DFT results

* tetragonal Ba2Ag4Sn3Bi (space group P-4m2, No. 115): r²SCAN density of states within about 0.4 eV of the Fermi energy 0.438 states/eV per atom
* Mg2HfZrRh2Ga2 (space group P-4m2): PBEsol density of states within about 0.4 eV of the Fermi energy 0.439 states/eV per atom, mixing enthalpy with respect to F-43m MgHfRhGa and F-43m MgZrRhGa -0.581 meV per atom
* Ba2LaTi3O9 (space group P2/m), Hf substituting for Ti (site 2 of 2), 1 in 6: HSE06 substitution energy -0.40 eV
* tetragonal Nb2In (space group I4/mmm, No. 139), Nb-site Ta (Ta_{Nb}), 1 out of 18: r²SCAN density of states within about 0.4 eV of the Fermi energy 0.796 states/eV per atom
* hexagonal RuIr2Co9 (space group P-6m2, No. 187), Co-site Fe (Fe_{Co}) (site 5 of 5), dopant: Fe, 11.1%: HSE06 (remark: doubtful: the cells may be in different spin or electronic states, so their differences needn't come from the stated change) density of states within about 0.4 eV of the Fermi energy 0.487 states/eV per atom, spin polarization near EF -22.07 %, net spin magnetisation per cell 18.37 μB
* tetragonal FeCo8(100) surface (space group I4/mmm, No. 139), film 3.7 angstroms in thickness: HSE06 (remark: doubtful: it includes the strain energy of another functional's geometry) γ_surf 2.30 J/m^2
* trigonal FeCo8Ni3(10-10) surface (space group P-31m, No. 162), film 7.4 angstroms in thickness: r²SCAN work function 4.41 eV
* trigonal Au2Cu2Sn3Bi(11-20) surface (space group P3m1, No. 156), film 10.7 angstroms in thickness: BEEF-vdW work function 4.48 eV
* BaAg2Bi2 (space group P4/nmm): PBEsol E_f -0.43 eV/atom
* TiTaW2 (space group F-43m), (110) surface, 6.7 Å film: N12 (remark: doubtful: it includes the strain energy of another functional's geometry) γ_surf 2.90 J/m^2
* orthorhombic Cu3VS2Te2 (space group Cmm2, No. 35), Cu-site Zn (Zn_{Cu}) (site 2 of 2), 1 out of 12: PBEsol substitution energy 0.31 eV
* cubic SnSSe(110) surface (space group F-43m, No. 216), film 9.4 angstroms in thickness: LDA E_vac − E_CBM 5.31 eV
* MnP-type palladium monosilicide (space group Pnma, No. 62), Pd-site Cu (Cu_{Pd}), 1 out of 16: r²SCAN substitution energy 1.44 eV
* Mn4Co3Ni (space group Fmm2): BLYP calculated E_gap 0.00 eV
* orthorhombic Ga2B3P5 (space group Imm2, No. 44), neutral P monovacancy (V_{P}) (next to 3 B), 30-atom supercell: r²SCAN+D3(BJ) calculated HOMO-LUMO energy gap ΔEHL 0.000 eV
* orthorhombic DySBr (space group Pmmn, No. 59), free-standing 2D crystal, 2 ML: rVV10 (remark: doubtful: the run may have ended in a false, metastable or unconverged electronic or spin state) work function 6.49 eV